Within ωB97M-V without VV10//ωB97X-D3(BJ), gaseous AgCl(PMe3) (name: chloro(trimethylphosphine)silver) is found to have a dipole moment of 10.19 D.
Within HSE06 on r²SCAN+rVV10 geometries, a vacuum-separated ZrO2 (100) slab containing 6 cation planes and constructed from the non-centrosymmetric orthorhombic structure (space group Pca2_1) (bulk P along [001], NH3 surface density of 2 per 26 Å² on each of the two faces) (remark: not checked against measurements; the lowest empty level may be a vacuum state; sensitive to the arrangement of H; the k-mesh can miss a band edge) is found to have an average electron affinity (EA) of the top and bottom surfaces of 0.61 eV and a theoretical bandgap energy (counting any surface states) of 4.51 eV.
The B_i defect in monoclinic hafnia (space group P21/c) (total magnetic moment 1 μB for q = +2 and 0 μB for q = +1, metastable configuration at q = +2) was studied in DFT (r2SCAN) (remark: one charge is never the lowest (negative U); such values missed their lab check), where its lattice relaxation energy in charge state +2, starting from the relaxed structure of charge state +1 equals 1.36 eV, its HR factor, q = +2, starting at the q = +1 geometry equals 35, its effective phonon energy ħΩ in charge state +2, along the +2/+1 configuration coordinate equals 34 meV, its lattice relaxation energy in charge state +1, starting from the relaxed structure of charge state +2 equals 1.33 eV, its HR factor, q = +1, starting at the q = +2 geometry equals 33 and its effective phonon energy ħΩ in charge state +1, along the +2/+1 configuration coordinate equals 35 meV.
Within DFT (r2SCAN), Sc at the (10-11)[1-210] symmetric tilt grain boundary in hcp Ru (one solute atom per 0.66 nm²) (remark: only its sign was checked against measurements) is found to have a Δ(2γ_int) per solute atom in the Rice-Wang model, solute at its most stable site on either fracture surface (negative = embrittling) of -1.25 eV and a change in ideal work of separation per area, solute in its most stable free-surface site on either side of -0.30 J/m^2.
Within r²SCAN+rVV10, a short-circuited metal-ferroelectric-metal capacitor of P4mm PbTiO3(001) with SrO-terminated SrRuO3(001) as the metal (17 cation planes thick, ending in TiO2, cubic perovskite SrRuO3 strained to fit the film, abrupt single-domain model, with Al in place of all the outermost cations at its top interface, polarized toward the top interface, reached by spontaneous reversal from the opposite polarity, at the interface that the polarization points away from) (remark: not checked against measurements; the film reconstructed here) is found to have a d_int (last cation plane of the film to first plane of the electrode) of 2.13 Å, a vertical buckling in the electrode's terminating layer at the interface of 0.33 Å, a Q_Bader/A of the electrode's nearer half of 3.42 e/nm², an average net charge on the film's outermost oxygen atoms from Bader analysis of -1.29 e and a maximum O–cation rumpling at the film's termination (positive for O outward) of 0.31 Å.
The Cl_Se defect in wurtzite cadmium selenide (using elemental reference phases for the atomic chemical potentials) was studied in r²SCAN+rVV10 with HSE06 band edges (remark: not checked against measurements), where its defect formation energy with EF halfway between the VBM and CBM equals -0.85 eV and its ground-state defect charge for EF − EV = Eg/2 equals 1 e.
Within rev-vdW-DF2, the loss of one H atom from adsorbed CH3NCH to the Mo(321) surface, leaving CH3NC* and H* (remark: this method missed its lab check) is found to have an activation energy (Ea) relative to the adsorbed reactant state of 0.51 eV.
Within ωB97X-D3(BJ), gaseous SiF3(Me-amd) (name: (N,N'-dimethylacetamidinato)trifluorosilane) is found to have a zero-point energy EZP of 3.888 eV.
Y2Ir3Ge5 (space group Ibam) (r2SCAN structure, axes c < a < b) was studied in r²SCAN + Boltzmann transport with a constant relaxation time (remark: this method missed its lab check on Hall coefficients for a constant mean free path), where its ordinary Hall coefficient for B ∥ a and ωcτ ≪ 1 at 295 K (RH < 0 for electrons) equals 5.24 ×10⁻¹⁰ m³/C, its weak-field ordinary Hall coefficient at 295 K with the magnetic field along the b axis equals -0.161 ×10⁻¹⁰ m³/C, its 295 K low-field ordinary Hall coefficient (B along c, electrons negative, holes positive) equals 14.6 ×10⁻¹⁰ m³/C and its direction-averaged ordinary low-field Hall coefficient RH at 295 K (negative for electrons) equals 6.55 ×10⁻¹⁰ m³/C.
Within rev-vdW-DF2, the reaction 1/2 [RhCl3]2(g) + 3/2 H2(g) → Rh(s) + 3 HCl(g) (remark: this method missed its lab check, putting depositions too far uphill) is found to have an electronic energy of reaction of -1.70 eV, a Gibbs free energy change at 200 °C for gaseous reactants and products each at 1 bar of -2.31 eV, a Gibbs free energy change at 300 °C for gaseous reactants and products each at 1 bar of -2.44 eV and a Gibbs free energy change at 400 °C for gaseous reactants and products each at 1 bar of -2.56 eV.
Within RPBE, Zn on Al's site in L12 Al3Sc (space group Pm-3m) (remark: not checked against measurements) is found to have a minimum principal component of the elastic dipole tensor (positive = expansive) of -0.6 eV, a middle principal value of the elastic dipole tensor Pij (positive = expands the crystal) of -0.2 eV and a largest eigenvalue of the defect force-dipole tensor (positive when the defect expands the lattice) of -0.2 eV.
selenium-doped GaAs (F-43m) with a dopant concentration of 3.4×10²⁰ atoms/cm³ (1.56% of the arsenic replaced) (regularly spaced neutral dopants, constrained to the pristine r2SCAN cell, no SO coupling) was studied in TASK on r²SCAN geometries (remark: not checked against measurements), where its change in VBM energy due to doping, with the host atom cores as reference equals -0.034 eV, its spectral weight retained by the valence band edge equals 99 %, its projection of the VBM state onto Se equals 0.6 %, its doping-induced conduction band edge shift (aligned at the host cores) equals -0.070 eV, its remaining spectral weight at the bottom of the conduction band equals 93 % and its Se-projected weight of the conduction-band edge equals 1.7 %.